optB88-vdW//r2SCAN+rVV10 gives the reaction MoCp2H2 → C10H11Mo* + H* (by C-H scission; MoCp2H2 = bis(cyclopentadienyl)dihydridomolybdenum) at a full inhibitor layer of acetylacetone (enol) (bound by Hacac → C5H7O2* + ½ H2; 3.3 per nm²) on pristine Mo(110) (1.54 nm² of surface per supercell) (remark: not checked against measurements; a product has no bond to the surface, and might desorb) a ΔEr for forming the adsorbed products from the non-interacting reactants of 1.22 eV.
rev-vdW-DF2//r2SCAN+rVV10 gives the reaction MoCl5 → MoCl4* + Cl* at a full inhibitor layer of 3-hexyne (bound by hexyne → C6H9* + ½ H2; 3.0 per nm²) on pristine Pt(111) (1.67 nm² of surface per supercell) (remark: not checked against measurements; a surface atom is drawn up, over an unknown barrier) a ΔEr for forming the adsorbed products from the non-interacting reactants of 0.59 eV.